Computed values

crystal & symmetry & system & functional & result & experiment \\
\hline
K2LiLuBi2 & Ibam & - & r²SCAN+rVV10 & energy above hull 9 meV/atom; cohesive energy 2.91 eV/atom; density 5.39 g/cm³; formation energy with spin-orbit coupling -0.705 eV/atom & - \\
Li₈Pb₂Mn₂O₁₁ & P1 & - & r²SCAN+U & formation energy -1.88 eV/atom & - \\
Cs₂Zn(SO₄)₂·6H₂O Tutton's salt & - & - & r2SCAN & shear modulus 9.5 GPa; Young's modulus 25.5 GPa; Poisson ratio 0.34; density 2.90 g/cm³; hydrostatic bulk modulus 26.8 GPa; universal anisotropy index 0.96 & density 2.8753 g/cm³ (293 K) \\
Rh₄SnSi₃ & Pm & Mössbauer hyperfine parameters of 119Sn & r2SCAN & isomer shift against CaSnO3 or SnO2 (Sn) 1.69 mm/s; quadrupole splitting (Sn) 1.17 mm/s; field gradient Vzz (Sn) -13.0 ×10²¹ V/m²; field gradient's asymmetry (Sn) 0.73 & - \\